Calculated properties

HSE06@PBE run on InI, sheet finished: theoretical bandgap energy = 2.54 eV
PBE+D4 run on In2GaAs3 (P3m1) finished: theoretical bandgap energy = 0.00 eV
LDA run on ZrCl₄ (P2/c, no. 13) finished: theoretical bandgap energy = 3.33 eV
PBEsol run on Ag₂TaNbO₆ (R3, no. 146), +1% biaxial strain in the (0001) plane finished: theoretical bandgap energy = 1.73 eV